We ran DFT-PBE on Li2NbO6Ta (C2) ((001)-plane biaxial strain: +0.75%) and found that its volume is 12.8 Å³/atom.
We ran DFT-PBEsol on FeMnPt6 (P4/mmm) ((100) in-plane biaxial strain of +1.6%, no out-of-plane cell relaxation) and found that its calculated band gap is 0.00 eV.
When CSi3 (P3m1) ((0001)-plane biaxial strain: -1.2%) is calculated with GFN1-xTB (tight binding), the volume is 16.0 Å³/atom.
We ran SCAN on silver chloride (P63mc) and found that its calculated smallest direct gap is 1.512 eV. When AgCl (Fm-3m) is measured, the smallest direct gap is 5.15 eV.
When S4Se3Zn7 (R3m) is calculated with PET-OMat-S (machine-learned potential), the volume is 21.6 Å³/atom.
We ran DFT-r2SCAN on Ga3AlN4 (Amm2) (-1% uniaxial strain along [010]) and found that its mean electron effective mass is 0.21 m_e.
When ordered Ga0.5Al0.5As (P3m1) ((0001)-plane biaxial strain: +2.4%) is calculated with DFT-r2SCAN, the mean electron effective mass is 0.15 m_e.
When CeIrSi3 (I4mm) is calculated with DFT-PBE, the net magnetic moment is 0.09 μB/atom.
We ran DFT-r2SCAN on SrPd2As2 (I4/mmm) (at 4 GPa) and found that its volume is 19.1 Å³/atom.
When TiSi3O8 (Cmmm) (-1.6% biaxial strain in the (100) plane) is calculated with DFT (LDA), the hole mass (harmonic mean over directions) is 1.513 m_e.
We ran DFT-PBEsol on orthorhombic zinc silicon nitride (under uniaxial strain of -2% in the [001] direction) and found that its volume is 10.2 Å³/atom.
When BiNi3Sn (P-6m2) is calculated with DFT (LDA), the calculated band gap is 0.00 eV.